Calculated properties

PBEsol gives InLiO$_{2}$ [#141] an E$_{form}$ of -1.81 eV per atom.
LDA predicts that FeV$_{2}$NbTi$_{2}$ [#12] (remark: doubtful: the average over energy may be far from the value at the Fermi level itself, and can even change the other way) has a density of electronic states g(E) within roughly 0.2 eV on either side of the Fermi level of 0.885 states/eV per atom.